Density: calculated and measured

### calcite-type FeCO3
| source | value | notes |
|---|---|---|
| r2SCAN | 3.98 g/cm³ | calculated |
| PBE | 3.87 g/cm³ | calculated |
| PBEsol | 4.096 g/cm³ | calculated |
| measured | 3.85 g/cm³ | siderite, specific gravity |

### tetragonal Cu3SnS4
| source | value | notes |
|---|---|---|
| LDA | 5 g/cm³ | calculated |
| r2SCAN | 4.73 g/cm³ | calculated |
| HSE06 | 4.66 g/cm³ | calculated |
| HSE06+D3 | 4.87 g/cm³ | calculated |
| PBE | 4.6 g/cm³ | calculated |
| measured | 4.56 g/cm³ | kuramite, calculated from cell, X-ray |

### rock-salt EuTe (Fm-3m)
| source | value | notes |
|---|---|---|
| r2SCAN | 6.57 g/cm³ | calculated |
| PBE | 6.64 g/cm³ | calculated |
| r2SCAN+D3 | 6.73 g/cm³ | calculated |
| r2SCAN+rVV10 | 6.74 g/cm³ | calculated |
| measured | 6.48 g/cm³ | - |
| measured | 6.461 g/cm³ | - |
| measured | 6.45 g/cm³ | rock salt |

### alpha-MoSi2
| source | value | notes |
|---|---|---|
| LDA | 6.436 g/cm³ | calculated |
| PBEsol | 6.338 g/cm³ | calculated |
| r2SCAN+rVV10 | 6.33 g/cm³ | calculated |
| r2SCAN | 6.3 g/cm³ | calculated |
| PBE | 6.199 g/cm³ | calculated |
| measured | 6.2 g/cm³ | tetragonal, 293 K |
| measured | 6.3 g/cm³ | tetragonal C11, directly measured |
| measured | 6310 kg/m³, or 6.31 g/cm³ | 294 K |

### AlB2-type ZrB2 (P6/mmm)
| source | value | notes |
|---|---|---|
| PBEsol | 6.199 g/cm³ | calculated |
| LDA | 6.32 g/cm³ | calculated |
| r2SCAN+rVV10 | 6.1 g/cm³ | calculated |
| PBE | 6.071 g/cm³ | calculated |
| r2SCAN | 6.071 g/cm³ | calculated |
| measured | 6.08 g/cm³ | - |
| measured | 6.1 g/cm³ | hexagonal, hP3 |

### Tl6SeI4 (P4/mnc)
| source | value | notes |
|---|---|---|
| r2SCAN+rVV10 | 7.46 g/cm³ | calculated |
| measured | 7.38 g/cm³ | single crystal |

### K2CuCl4·2H2O (P42/mnm)
| source | value | notes |
|---|---|---|
| r2SCAN | 2.44 g/cm³ | calculated |
| r2SCAN+rVV10 | 2.52 g/cm³ | calculated |
| measured | 2.42 g/cm³ | mitscherlichite, specific gravity of mineral |
| measured | 2.418 g/cm³ | mitscherlichite |
| measured | 2.41 g/cm³ | mitscherlichite |
| measured | 2.392 g/cm³ | - |

### KN3O4 (P21/c)
| source | value | notes |
|---|---|---|
| r2SCAN | 2.24 g/cm³ | calculated |
| measured | 2.171 g/cm³ | - |
| measured | 2.201 g/cm³ | - |